Within r2SCAN molecular dynamics, the recoil ejection of AlCl from the surface of pristine Al(110) after an uptake of 13.3 Cl atoms nm⁻² (kick along the outward normal to the group fragment of 1 Al and 1 Cl as a whole with ligands that it shared with its neighbours, which has 6 Al-Al and 1 Cl-Al bonds to the surface and whose Al lies 5.69 Å below the highest atom, 0.90 nm² cell at 0 K, one trajectory after a recoil of 6.039 eV) (remark: may be off, as the trajectory didn't conserve energy well) is found to have a rise in potential energy 1067.74 fs into the simulation of 3.73 eV, a rise in potential energy 1098.91 fs into the simulation of 3.75 eV and a rise in potential energy 1145.66 fs into the simulation of 3.72 eV.

A Nb–F defect pair (Nb_Zr–F_i) in monoclinic ZrO2 (P2_1/c) (charge +1, spin 1/2, about C1 symmetry, nucleus: Zr with 7 O at 2.07 to 2.26 Å, 2.2 Å from the atom with the most spin) was studied in DD-PBE0 on HSE06 geometries (remark: a lower, rearranged state exists), where its ⁹¹Zr nuclear quadrupole coupling constant (NQCC) equals -34.9 MHz and its N↑ − N↓ in the atom's Voronoi cell equals -0.016 electrons.

A Na–H defect pair (Na_Mg–H_i) in rocksalt MgO (charge -1, spin 1/2, about C3v symmetry, nucleus: Mg with 6 O at 2.05 to 2.14 Å, 3.45 Å from the atom with the most spin, mean of 6 alike) was studied in hybrid DFT (HSE06) (remark: this charge is never the stable one; the isotropic part lacks core polarization), where its ²⁵Mg principal hyperfine coupling constant of smallest magnitude equals -0.14 MHz, its magnesium-25 hyperfine interaction along the principal axis of second-strongest coupling equals -0.25 MHz and its ²⁵Mg principal hyperfine coupling constant of largest magnitude equals -0.58 MHz.

Within r2SCAN-D4/SMD//B3LYP-D4 with 12 explicit outer waters, the 0/−1 couple [WO2F2(H2O)2]/[WOF2(OH)2]⁻ in water, with H2O released (remark: the method's mean absolute error on like measurements is 0.30 V) is found to have a standard-state reduction potential referenced to SHE of -0.99 V.